First-principles data

## Na10YbSn12 [I-43m]
HSE06 results
calculated band gap: 1.06 eV

## LaIrAsF [P4/nmm, #129]
r2SCAN results
average Bader volume of La: 19.8 Å^3
average Bader volume of Ir: 18.8 Å^3
average Bader volume of As: 19.7 Å^3
average Bader volume of F: 13.1 Å^3

## intermetallic IrAu8 [I4/mmm, #139], 193Ir Mössbauer spectrum
r2SCAN results
isomer shift at Ir nuclei with respect to a metallic Ir absorber: -2.18 mm/s

## Ca4Mg[B4O6(OH)6](CO3)2 [C2/m, #12]
r2SCAN+rVV10 results
NN H–O separation: 0.96 Å
NN C–O separation: 1.28 Å
NN B–O separation: 1.40 Å
NN Mg–O separation: 2.00 Å
NN Ca–O separation: 2.37 Å

## ordered W0.5Mo0.5S2 [Amm2, #38]
r2SCAN+rVV10 shifted to the HSE06 gap results
static refractive index n(0): 3.34
electronic dielectric constant: 11.2
n(589 nm): 4.05
long-wavelength birefringence: 0.765
birefringence value (Δn) at λ = 589 nm: 1.507
direct absorption edge (α = 1 μm⁻¹): 2.15 eV

## C6H11NO3 [P21]
r2SCAN+rVV10 results
electron effective mass m*: 8.30 m₀

## calcium ruthenium germanide CaRuGe3 [I4mm, #107]
r2SCAN results
plasma frequency: 4.12 eV
rms Fermi velocity ⟨v_F²⟩^(1/2): 4.98 ×10⁵ m/s
resistivity–mean free path product (ρλ): 15.4 ×10⁻¹⁶ Ω m²
min. plasma freq.: 3.90 eV
ħω_p (max): 4.23 eV
best-axis ρλ: 14.6 ×10⁻¹⁶ Ω m²

## NiPtNbO6 [P42nm]
r2SCAN+U results
formation energy: -1.64 eV/atom

## Pd5InAl4 [P4/mmm]
r2SCAN results
average Bader volume of Pd: 21.1 Å^3
average Bader volume of In: 16.9 Å^3
average Bader volume of Al: 6.5 Å^3

## lithium copper chloride LiCuCl4 [P21/c, #14]
r2SCAN+rVV10 results
m_e* (3° from [001]): 1.0 m₀
electron effective mass m* along a direction tilted 3° from the reciprocal axis a*: 1.3 m₀
m_e*[010]: 5.3 m₀

## KMnSbSe3 [P21/m, #11]
r2SCAN+rVV10 results
mean atomic volume: 29.6 Å³ per atom

## intermetallic PaPu2Zn6 [R-3m, #166]
r2SCAN results
interband contribution to ε_2 at 0.5 eV: 57
interband contribution to ε_2 at 0.75 eV: 45
interband contribution to ε_2 at 1 eV: 43
interband contribution to ε_2 at 1.25 eV: 39
interband contribution to ε_2 at 1.5 eV: 39
interband contribution to ε_2 at 2 eV: 31

## barium magnesium antimonide Ba2MgSb2 [Cmc21, #36]
r2SCAN+rVV10 results
bulk modulus B_0: 32 GPa

## intermetallic ZrTiZnAl [P4mm, #99]
r2SCAN results
remark: metallic, and in good metals electrons carry most of the heat
Pugh ratio (K/G): 1.90
v_l: 5.80 km/s
S-wave velocity V_S: 3.23 km/s
mean acoustic wave velocity: 3.59 km/s
Debye characteristic temperature: 414 K
minimum phonon thermal conductivity: 1.0 W/(m·K)

## intermetallic Ir2VGa [P4/mmm, #123]
r2SCAN results
Ir 5d PDOS per atom integrated over occupied states: 8.0
mean energy of the filled iridium 5d states measured from the Fermi level: -3.41 eV
V 3d PDOS per atom integrated over occupied states: 3.8
mean energy of the filled vanadium 3d states measured from the Fermi level: -2.40 eV
Ga 4s PDOS per atom integrated over occupied states: 1.0
mean energy of the filled gallium 4s states measured from the Fermi level: -8.22 eV

## FeGeSbO6 [P42nm]
r2SCAN+U results
modulus of rigidity: 118 GPa
Young modulus: 301 GPa
Poisson's ratio: 0.27
density: 6.10 g/cc
bulk modulus: 219 GPa
universal elastic anisotropy (A_U): 1.2

## HoNiGe3 [Cmmm]
r2SCAN results
plasma frequency: 4.17 eV
rms Fermi velocity ⟨v_F²⟩^(1/2): 6.97 ×10⁵ m/s
resistivity–mean free path product (ρλ): 21.2 ×10⁻¹⁶ Ω m²
min. plasma freq.: 2.58 eV
ħω_p (max): 4.86 eV
best-axis ρλ: 15.8 ×10⁻¹⁶ Ω m²

## intermetallic Sc6InBi [P4/mmm, #123]
r2SCAN results
magnetization M: 0.68 μB/atom

## CuSbTe3 [P21/m, #11]
r2SCAN+rVV10 results
wavelength at the reflectance minimum: 730 nm
reflectance at the local minimum of the reflection spectrum: 51 %

## intermetallic Zr6IrIn2 [P-62m, #189]
r2SCAN results
interband contribution to ε_2 at 3 eV: 14
interband contribution to ε_2 at 5 eV: 9.2

## YScNi2 [Fm-3m]
r2SCAN results
wavelength at the reflectance minimum: 450 nm
reflectance at the local minimum of the reflection spectrum: 39 %

## intermetallic Ba6InSn2 [Immm, #71]
r2SCAN results
magnetic polarization J: 0.063 T
spin polarization P at the Fermi energy: -11 %

## strontium calcium yttrium telluride Sr2CaYTe4 [P2/m, #10]
r2SCAN+rVV10 results
remark: metallic, and in good metals electrons carry most of the heat
Pugh ratio (K/G): 1.63
v_l: 4.01 km/s
S-wave velocity V_S: 2.33 km/s
mean acoustic wave velocity: 2.58 km/s
Debye characteristic temperature: 239 K
minimum phonon thermal conductivity: 0.47 W/(m·K)

## Ag2MgSnTe4 [I-4]
r2SCAN+rVV10 results
elastic modulus c16: -0.2 GPa